First-principles data

When cadmium diphosphide (Pa$\bar{3}$) is calculated with PBE+D3(BJ) (remark: doubtful: it includes the strain energy of another functional's geometry), the total energy with respect to the P43212 structure is 290.2 meV per atom. We ran GFN1-xTB (tight binding) on 4H-germanium and found that its total energy with respect to the P43212 structure is -148.1 meV per atom. When alpha-cristobalite silicon(IV) oxide is calculated with MACE-MPA-0 (machine-learned potential), the total energy with respect to the P43212 structure is 0.00 meV per atom.